ordered InSb0.25P0.75 (space group No. 8) by AM05 (remark: doubtful: it includes the strain energy of another functional's geometry) → mixing enthalpy with respect to P63mc InSb and P63mc InP 43.53 meV per atom